alpha-Al₂O₃ [R3̄c, #167], substitutional Ga impurity at the Al site paired with a substitutional Si impurity at the Al site, charge -1; r2SCAN meta-GGA (remark: such values missed their lab check, which had only other elements); initial-state Al 2p binding-energy shift from the perfect crystal (mean over 3 atoms 3.0 Å from the defect's centre) -0.36 eV; initial-state Al 2p binding-energy shift from the perfect crystal (mean over 2 atoms 3.8 Å from the defect's centre) -0.52 eV